compound; space group; method; result
Cs2MgGeTe4; I-42m; r2SCAN+rVV10; "5p orbital population per Cs atom (occupied states) 6.0; centroid of the occupied Cs 5p PDOS (E_VBM = 0) -8.26 eV; 4s orbital population per Ge atom (occupied states) 1.4; centroid of the occupied Ge 4s PDOS (E_VBM = 0) -8.70 eV; 4p orbital population per Ge atom (occupied states) 2.4; 5s orbital population per Te atom (occupied states) 1.8"
MnRh3In2; P-3m1; r²SCAN; "5p orbital population per In atom (occupied states) 2.1; band center ε_5p − E_F of occupied In states -3.73 eV"
Fe(SO4)2; C2/m; r2SCAN+U+rVV10; "3d orbital population per Fe atom (occupied states) 5.6; centroid of the occupied Fe 3d PDOS (E_VBM = 0) -5.92 eV; 3p orbital population per S atom (occupied states) 1.2; centroid of the occupied S 3p PDOS (E_VBM = 0) -6.01 eV; 2p orbital population per O atom (occupied states) 4.8; centroid of the occupied O 2p PDOS (E_VBM = 0) -2.98 eV"
SrY5Zn6; No. 65; r²SCAN; "4d orbital population per Y atom (occupied states) 2.5; band center ε_4d − E_F of occupied Y states -1.70 eV; 3d orbital population per Zn atom (occupied states) 9.9; band center ε_3d − E_F of occupied Zn states -7.20 eV"
Cs2Pb3F8; No. 12; r²SCAN; "5p orbital population per Cs atom (occupied states) 6.0; centroid of the occupied Cs 5p PDOS (E_VBM = 0) -6.23 eV; 6s orbital population per Pb atom (occupied states) 1.9; centroid of the occupied Pb 6s PDOS (E_VBM = 0) -4.89 eV; 6p orbital population per Pb atom (occupied states) 0.7; centroid of the occupied Pb 6p PDOS (E_VBM = 0) -3.34 eV"
AuNb2Se6; No. 12; r2SCAN+rVV10; "5d orbital population per Au atom (occupied states) 9.3; band center ε_5d − E_F of occupied Au states -5.45 eV; 4d orbital population per Nb atom (occupied states) 4.0; 4p orbital population per Se atom (occupied states) 4.3; band center ε_4p − E_F of occupied Se states -3.46 eV"
YIr2GeSi; No. 129; r²SCAN; "4d orbital population per Y atom (occupied states) 2.0; band center ε_4d − E_F of occupied Y states -2.95 eV; 5d orbital population per Ir atom (occupied states) 8.1; band center ε_5d − E_F of occupied Ir states -3.38 eV; 4s orbital population per Ge atom (occupied states) 1.3; band center ε_4s − E_F of occupied Ge states -9.65 eV"
Sc5Pt2; No. 72; r²SCAN; "3d orbital population per Sc atom (occupied states) 1.9; band center ε_3d − E_F of occupied Sc states -1.66 eV; 5d orbital population per Pt atom (occupied states) 8.9; band center ε_5d − E_F of occupied Pt states -3.79 eV"
Sc6InAs2Se3; No. 12; r²SCAN; "3d orbital population per Sc atom (occupied states) 1.9; band center ε_3d − E_F of occupied Sc states -2.84 eV; 5s orbital population per In atom (occupied states) 1.3; band center ε_5s − E_F of occupied In states -5.75 eV; 5p orbital population per In atom (occupied states) 2.6; band center ε_5p − E_F of occupied In states -1.60 eV"
Zr4CuC2; No. 63; r²SCAN; "4d orbital population per Zr atom (occupied states) 2.9; band center ε_4d − E_F of occupied Zr states -2.14 eV; 3d orbital population per Cu atom (occupied states) 9.6; band center ε_3d − E_F of occupied Cu states -3.51 eV; 2p orbital population per C atom (occupied states) 3.3; band center ε_2p − E_F of occupied C states -2.81 eV"
Co4AuAl5; No. 123; r²SCAN; "3d orbital population per Co atom (occupied states) 8.1; band center ε_3d − E_F of occupied Co states -2.01 eV; 5d orbital population per Au atom (occupied states) 9.6; band center ε_5d − E_F of occupied Au states -5.93 eV; 3p orbital population per Al atom (occupied states) 2.3; band center ε_3p − E_F of occupied Al states -4.52 eV"
Na5FeF8; No. 65; r2SCAN+U; "3d orbital population per Fe atom (occupied states) 5.5; centroid of the occupied Fe 3d PDOS (E_VBM = 0) -5.13 eV; 2p orbital population per F atom (occupied states) 5.8; centroid of the occupied F 2p PDOS (E_VBM = 0) -1.83 eV"
Mg3Ir2CuIn3; No. 189; r²SCAN; "5d orbital population per Ir atom (occupied states) 8.4; band center ε_5d − E_F of occupied Ir states -2.20 eV; 3d orbital population per Cu atom (occupied states) 9.7; band center ε_3d − E_F of occupied Cu states -3.52 eV; 5s orbital population per In atom (occupied states) 1.3; band center ε_5s − E_F of occupied In states -6.00 eV"
KZnAs; P63/mmc; r2SCAN+rVV10; "4p orbital population per As atom (occupied states) 4.7; centroid of the occupied As 4p PDOS (E_VBM = 0) -2.08 eV"
RhPdAgIn; No. 216; r²SCAN; "4d orbital population per Rh atom (occupied states) 8.6; band center ε_4d − E_F of occupied Rh states -1.67 eV; 4d orbital population per Pd atom (occupied states) 9.4; band center ε_4d − E_F of occupied Pd states -2.79 eV; 4d orbital population per Ag atom (occupied states) 9.8; band center ε_4d − E_F of occupied Ag states -4.55 eV"
MgGa3; No. 25; r²SCAN; "4s orbital population per Ga atom (occupied states) 1.3; band center ε_4s − E_F of occupied Ga states -5.53 eV; 4p orbital population per Ga atom (occupied states) 2.1; band center ε_4p − E_F of occupied Ga states -3.88 eV"
CaMg3Pt2; No. 12; r²SCAN; "5d orbital population per Pt atom (occupied states) 9.6; band center ε_5d − E_F of occupied Pt states -3.12 eV"
CaPd6Ag5; Immm; r²SCAN; "4d orbital population per Pd atom (occupied states) 9.5; band center ε_4d − E_F of occupied Pd states -2.01 eV; 4d orbital population per Ag atom (occupied states) 9.8; band center ε_4d − E_F of occupied Ag states -4.33 eV"
ScAgGa; No. 12; r²SCAN; "4p orbital population per Ga atom (occupied states) 2.8; band center ε_4p − E_F of occupied Ga states -2.69 eV"
RhSbS; No. 61; r²SCAN; "4d orbital population per Rh atom (occupied states) 8.2; centroid of the occupied Rh 4d PDOS (E_VBM = 0) -2.43 eV; 5s orbital population per Sb atom (occupied states) 1.6; centroid of the occupied Sb 5s PDOS (E_VBM = 0) -9.12 eV; 5p orbital population per Sb atom (occupied states) 3.0; centroid of the occupied Sb 5p PDOS (E_VBM = 0) -3.29 eV"
Cr2ZrTaO8; No. 65; r2SCAN+U; "3d orbital population per Cr atom (occupied states) 4.0; band center ε_3d − E_F of occupied Cr states -2.69 eV; 4d orbital population per Zr atom (occupied states) 1.7; band center ε_4d − E_F of occupied Zr states -4.32 eV; 5d orbital population per Ta atom (occupied states) 2.3; band center ε_5d − E_F of occupied Ta states -4.77 eV"
Ca3AuIn3Sn2; No. 189; r²SCAN; "5s orbital population per Sn atom (occupied states) 1.5; band center ε_5s − E_F of occupied Sn states -7.48 eV; 5p orbital population per Sn atom (occupied states) 3.5; band center ε_5p − E_F of occupied Sn states -2.22 eV"
Cs8Sb2Te; Immm; r2SCAN+rVV10; "5p orbital population per Cs atom (occupied states) 6.0; centroid of the occupied Cs 5p PDOS (E_VBM = 0) -10.04 eV; 5s orbital population per Sb atom (occupied states) 1.8; centroid of the occupied Sb 5s PDOS (E_VBM = 0) -7.12 eV; 5p orbital population per Sb atom (occupied states) 4.8; centroid of the occupied Sb 5p PDOS (E_VBM = 0) -0.36 eV"
La2MgP2; No. 127; r²SCAN; "5d orbital population per La atom (occupied states) 2.2; 4f orbital population per La atom (occupied states) 0.2; band center ε_4f − E_F of occupied La states -1.99 eV; 3p orbital population per P atom (occupied states) 3.9; band center ε_3p − E_F of occupied P states -2.68 eV"